Simulation summary

When K4Ta2Se9 in P2/c is calculated with DFT-r2SCAN, the ρ_calc is 3.91 g cm⁻³ and the energy of cohesion is 3.86 eV per atom. We ran r2SCAN+rVV10 on Ta3Se7 in P-3 and found that its formation energy is -0.82 eV per atom. When ScZrBi in I4/mmm is calculated with r2SCAN+rVV10, the magnetic moment is 0.00 μB/atom. We ran the study of a defect (r2SCAN, against HSE06's band edges) on the H_i defect in Mo3Nb4Cs4O14 in P-6, No. 174 and found that its defect formation energy (DFE) with E_F at the center of the band gap, under defect-favoring growth conditions is 1.88 eV.